DFT-r2SCAN predicts that BAs (boron arsenide) (F4̄3m) (one-dimensional strain normal to (100), laterally clamped) has a B-As bond length (most elongated bond of this type) under a tensile strain of 0% of 2.072 Å, a B-As bond length (most elongated bond of this type) under a tensile strain of 1.2% of 2.081 Å, a B-As bond length (most elongated bond of this type) under a tensile strain of 3% of 2.093 Å, a B-As bond length (most elongated bond of this type) under a tensile strain of 6% of 2.115 Å, a B-As bond length (most elongated bond of this type) under a tensile strain of 9% of 2.136 Å and a B-As bond length (most elongated bond of this type) under a tensile strain of 12% of 2.158 Å.
transition-state theory on rev-vdW-DF2//r2SCAN+rVV10 gives the reaction Zn-O-H* + SiH3(NiPr2) → Zn-O-SiH3* + HNiPr2 (next cycle's ligand exchange; following O-H* + ZnMe2 → O-ZnMe* + CH4 and then O-ZnMe* + H2O → O-Zn(OH)* + CH4; the grafted Zn is bonded to one O and one OH of the surface) on α-cristobalite SiO₂(101) with a single-silanol surface concentration of 4.9 × 10¹⁴ cm⁻² (A_cell = 1.63 nm²) (remark: r2SCAN+rVV10 missed its lab check on barriers; a barrierless path may exist; a lower path may exist; the reference surface relaxed to a lower form) a log10 of the first-order rate constant in s⁻¹ for barrier crossing from the adsorbed state at 100 °C of 5.7, a log10 of the first-order rate constant in s⁻¹ for barrier crossing from the adsorbed state at 200 °C of 7.1, a log10 of the first-order rate constant in s⁻¹ for barrier crossing from the adsorbed state at 300 °C of 8.0 and a log10 of the first-order rate constant in s⁻¹ for barrier crossing from the adsorbed state at 400 °C of 8.7.
DFT-HSE06 gives Li incorporated on the Al sublattice in Al₇BN₈ (Cm) (ordered alloy, Wyckoff position 4b, coordinated by 4 N at an average distance of 1.90 Å) (remark: this charge state isn't settled) a nearest-neighbour Li–N distance, charge state +2 of 1.82 Å, a displacement of Li from the lattice site in charge state +2 of 0.31 Å, a nearest-neighbour Li–N distance, charge state +1 of 1.85 Å, a displacement of Li from the lattice site in charge state +1 of 0.25 Å, a nearest-neighbour Li–N distance, charge state -2 of 1.94 Å and a displacement of Li from the lattice site in charge state -2 of 0.09 Å.
r2SCAN-D4//ωB97X-D3(BJ) gives the gas-phase insertion SiH2I2 + GeH2 → GeH3SiHI2 (remark: the same calculation in ωB97M-V missed its lab check on activation energies; part of the path wasn't followed, so the barrier may be higher) a 298 K enthalpy of the transition structure on the singlet PES relative to infinitely separated reactants of -40.9 kJ/mol.
r2SCAN with HSE06 band edges predicts that Gd incorporated on the Ti sublattice in anatase (titanium dioxide) (at the chemical-potential limit giving the lowest formation energy, Δμ(Gd) = -8.31 eV, Δμ(Ti) = -7.8 eV (elemental references)) (remark: the guest's 4f shell is frozen; not checked against measurements) has a formation energy E_f of the defect with charge +2 for a Fermi level at the top of the valence band of 1.91 eV, a formation energy E_f of the defect with charge +1 for a Fermi level at the top of the valence band of 2.58 eV and a formation energy E_f of the defect with charge 0 for a Fermi level at the top of the valence band of 3.55 eV.
r2SCAN+rVV10 predicts that MeOH adsorbed on Si(111), with one OH on each top Si atom (coverage 0.87 per nm², intact) (remark: an idealized termination) has a surface distortion energy of 0.27 eV, an adsorbate preparation energy of 0.02 eV, an interaction energy between the deformed adsorbate and the deformed surface of -1.09 eV, a non-local van der Waals contribution to the adsorption energy of -0.13 eV, a zero-point vibrational energy difference upon adsorption of 0.06 eV and a highest-frequency harmonic mode of the adsorbate of 3261 1/cm.
DFT-r2SCAN gives an O atom (neighbours In at 2.11 Å (which has 5 O), In at 2.15 Å (6 O), In at 2.26 Å (6 O); 2.81 Å from the defect) at an O vacancy with one H 2.5 Å away (charge -1; as H on metal; the missing O was bonded to 4 In; the metals nearest to the vacant site are In at 1.6 Å, In at 1.9 Å, In at 2.4 Å, In at 2.6 Å and Zn at 3.6 Å) in amorphous InZnO_x (In/Zn = 2/1) (remark: not checked against measurements; a learned potential made the glass; it may ionize in a larger cell; metals trap two of the electrons, and in HSE06 such forms are almost never as stable as charge +1; without the cell's charged background, about 0.2 eV higher per unit of positive charge; with the core hole its sign may differ) an initial-state oxygen 1s core-electron binding energy minus its mean value in the film without defects of -0.55 eV and an initial-state O 1s core-level shift (CLS) from the same atom's binding energy in the pristine structure of -0.64 eV.
LAK on r2SCAN geometries gives an O atom (bonded to 3 Ga; 3.03 Å from the defect) at interstitial H (charge -1; as a hydroxyl; nearest metals Ga at 2.4 Å, Ga at 2.5 Å, Ga at 2.6 Å, Ga at 3.1 Å and Ga at 3.2 Å) in amorphous GaZnO_x (Ga/Zn = 5/1) (remark: such values missed their lab check; a learned potential made the glass; metals trap two of the electrons; includes a lasting rearrangement of the glass) a ¹⁷O C_Q of 4.21 MHz.
PBEsol on r2SCAN geometries gives Ag diffusing by the vacancy mechanism in AuAl₂ (purple plague) (Fm3̄m) (occupying the Al lattice site, associated with a missing Al atom) (remark: not checked against measurements; activation energies built on it missed their lab check) a 3D migration barrier of 0.94 eV and a peak energy of the highest impurity–vacancy exchange step, measured from the most strongly bound impurity–vacancy pair of 0.78 eV.
DFT-r2SCAN gives interstitial Co at the intrinsic stacking fault on (111) in Ge (Fd-3m) (charge +1) a local magnetic moment of cobalt at its most stable site in the fault of 1.57 μ_B and a magnetic moment of Co far from the fault of 1.75 μ_B.
HSE06-D3(BJ)//r2SCAN+rVV10 gives the reaction Al* + 3 F* + Hhfac(g) → Al vacancy + AlF2(hfac)(g) + HF(g) at a top Al atom (originally bonded to 6 F) on α-AlF3(01-12) at its sixfold site (1.92 nm² cell) (remark: r2SCAN+rVV10 missed its lab check on which materials etch) an overall reaction energy, normalised to the number of atoms removed of 4.37 eV.
DD-PBE0 on HSE06 geometries gives a complex of Ga incorporated on the Al sublattice and Zr incorporated on the Al sublattice in wurtzite aluminum nitride (charge 0, spin 1/2, about Cs symmetry, nucleus: Al with 4 N at 1.85 to 1.90 Å, 3.21 Å from the atom with the most spin, mean of 2 alike) (remark: the isotropic part lacks core polarization) an isotropic hyperfine parameter a for ²⁷Al of 19.1 MHz and a ²⁷Al dipolar hyperfine coupling b (A∥ = a_iso + 2b) of 1.38 MHz.